DFT results

At the r²SCAN+rVV10 level, a neutral vacancy on the Hf sublattice (next to 6 C) in BC3Hf4 [No. 221] (32-atom supercell) shows a DOS within ~0.4 eV of EF of 0.344 states/eV per atom.
At the DSH level, an Al atom occupying a Pt lattice site (7-fold site) in Nb4Pt5Sn5 [No. 1] (substituted fraction x = 1/10) (remark: doubtful: the moment doesn't fit the electron count, so bands are partly filled on this k-mesh) shows a calculated widest band gap in the vicinity of the Fermi level of 0.224 eV, a calculated E_LUMO − E_HOMO of 0.000 eV, a total spin moment per cell of 1.5 Bohr magnetons and a maximum spin magnetic moment on a single atom of 0.567 Bohr magnetons.
According to TM, a neutral Pd interstitial in Ti2PdN [P63/mmc] (32-atom cell) has a DOS within ~0.4 eV of EF of 0.721 states/eV per atom.
According to MACE-MPA-0 (machine-learned potential), a neutral vacancy on the Pt sublattice (4-fold site) in Ca2NiPt3Si4 [No. 115] (30-site supercell, all Δμ = 0 relative to the elemental phases) has an energy of formation of 2.43 eV.
According to HSE06 hybrid DFT, InSnY [No. 156] has a calculated band-gap energy of 0.00 eV.
According to DFT (PBEsol), the (1 0 0) face of Ag2KSbSe4 [No. 121] (film thickness 7.0 Å) has a conduction band minimum below the vacuum level of 4.11 eV.
At the r2SCAN meta-GGA level, a neutral vacancy on the Cr sublattice in CrLi2NaO4 [No. 121] (32-atom supercell) shows a total spin moment per cell of 4.002 Bohr magnetons and a maximum spin magnetic moment on a single atom of 0.656 Bohr magnetons.
At the r²SCAN+D3(BJ) level, a neutral vacancy on the Ta sublattice in BSeTa [No. 166] (24-site supercell, all Δμ = 0 relative to the elemental phases) shows an energy of formation of 5.09 eV.